{"formula": "alpha-cristobalite SiO2 (101) surface, single silanol coverage 4.9 /nm²", "case": "reaction O-H* + Sb(NMe2)3 → O-Sb(NMe2)2* + HNMe2 (first ligand exchange), 1.63 nm² cell", "xc": "transition-state theory on r2SCAN+rVV10", "remark": "this method missed its lab check on barriers; a barrierless path may exist", "log10 of the rate constant in s⁻¹ from the adsorbed state at 100 °C": 11.2, "log10 of the rate constant in s⁻¹ from the adsorbed state at 200 °C": 11.4, "log10 of the rate constant in s⁻¹ from the adsorbed state at 300 °C": 11.5, "log10 of the rate constant in s⁻¹ from the adsorbed state at 400 °C": 11.5}